Simulation summary

KLiBeTe$_{2}$ (space group P3m1) by SCAN0 => calculated band-gap energy 3.30 eV
Ba$_{3}$NF$_{3}$ (space group P2$_{1}$/m) by PBEsol+D3 => directional harmonic mean hole mass ⟨1/m$_{h}$*⟩⁻¹ 2.730 m₀
Ag4TeS7 (space group P1) by PBEsol => formation energy -0.01 eV atom⁻¹
CdIn2SiO6 (space group R3) by HSE06+BSE => index of refraction at 589 nm (excitons included) 2.095
PbGe$_{8}$Si$_{3}$ (space group P3m1) by r2SCAN => density 5.166 g/cc, average nearest-neighbor distance ⟨d$_{NN}$⟩ 2.446 Å, unit cell dimension a 4.022 Å, c lattice constant 20.02 Å, Pb-site bond length averaged over the 4 nearest neighbours 2.607 Å
Cs2LiAuF6 (space group I4/mmm), +4.5% shear strain between [110] and [001] by r2SCAN+D3(BJ) => total (electronic + ionic) dielectric constant 10.4
CaPdNiP$_{2}$ (space group I$\bar{4}$m2) by PBEsol => elastic constant C$_{33}$ 232.4 GPa, elastic constant C$_{44}$ 71.28 GPa, Poisson's ratio (Hill) 0.297, isotropic aggregate V$_{P}$ 5.977 km s⁻¹, transverse elastic wave velocity in the polycrystal 3.213 km s⁻¹, Debye temperature derived from elastic moduli 432.1 K
ScMnAsO (space group P4/nmm), +1% biaxial strain in the (001) plane, other dimensions held by PBEsol+DMFT => maximum dynamically screened moment of a d shell in the paramagnetic state 3.298 Bohr magnetons, largest unscreened (instantaneous) d-shell local moment 3.515 Bohr magnetons